{"formula": "amorphous InGaZnO4 (cooled at 270 K/ps)", "case": "Zn atom (bonded to 4 O at 1.96 to 2.10 Å), defect-free, quenched sample 8", "xc": "r²SCAN", "remark": "such values missed their lab check; a learned potential made the glass", "QCC C_Q for Zn-67 [MHz]": -22.0, "electric field gradient asymmetry parameter": 0.32}